Simulation summary

With r²SCAN, we obtain for an O atom (bonded to 2 In and 1 Ga; 3.96 Å from the defect) at interstitial H (charge -1; as H on metal; nearest metals Ga at 1.6 Å, Ga at 2.2 Å, In at 2.2 Å, Ga at 2.8 Å and Zn at 3.0 Å) in a-InGaZnO4 cooled at a rate of 270 × 10¹² K/s (remark: not checked against measurements; a learned potential made the glass; usually not the lowest form at this charge; without the cell's charged background, about 0.2 eV higher per unit of positive charge; with the core hole its sign may differ) an initial-state O 1s core-level binding energy shift relative to the O average in the defect-free film of -0.21 eV and a defect-induced initial-state shift in the O 1s binding energy of the same atom of -0.26 eV.